First-principles data

formula; symmetry; case; experimental value; functional; result
HgBe4SSe4; R3m; -; -; HSE06 hybrid DFT; lowest zone-center optical phonon frequency (negative if imaginary) 28.94 cm^-1
wolframite-type TaGaO4; -; uniaxial [100] strain of -1%; -; r2SCAN meta-GGA; "lowest zone-center optical phonon frequency (negative if imaginary) 116.1 cm^-1; mean electronic dielectric constant ε∞ 4.623; directionally averaged long-wavelength refractive index 2.150"
PbSi4C; Imm2; -2.4% uniaxial strain along [010]; -; PET-OMat-S (machine-learned potential); lowest zone-center optical phonon frequency (negative if imaginary) 74.15 cm^-1
cubic NbGaO4; #216; -; -; SevenNet-0 (machine-learned potential); lowest zone-center optical phonon frequency (negative if imaginary) 44.63 cm^-1
Al2O3; R-3; -; "Al2O3 (corundum, R-3c): thermal conductivity 0.3 W/(cm K) (in the basal plane, 298 K); Al2O3 (sapphire (α), R-3c): thermal conductivity 30 W/(m K) (300 K); Al2O3 (sapphire, R-3c): thermal conductivity 0.42 W/(cm K) (single crystal, along c)"; DFT (PBEsol); "lowest zone-center optical phonon frequency (negative if imaginary) 277.3 cm^-1; average lattice thermal conductivity at 300 K 23.43 W m⁻¹ K⁻¹; lattice thermal conductivity κ⊥ (normal to c) at 300 K 25.83 W m⁻¹ K⁻¹; κL along the c axis at 300 K 18.65 W m⁻¹ K⁻¹; average lattice thermal conductivity of the isotopically pure crystal at 300 K 23.45 W m⁻¹ K⁻¹"
monoclinic LiHSe; #9; uniaxial [001] strain of -0.8%; -; HSE06 hybrid DFT; lowest zone-center optical phonon frequency (negative if imaginary) 80.21 cm^-1
PbSi3C3Sn; Pm; -2% biaxial strain in the (001) plane; -; r2SCAN meta-GGA; lowest zone-center optical phonon frequency (negative if imaginary) 72.14 cm^-1
rhombohedral PtLa2Se; #166; -; -; r2SCAN meta-GGA; lowest zone-center optical phonon frequency (negative if imaginary) 69.65 cm^-1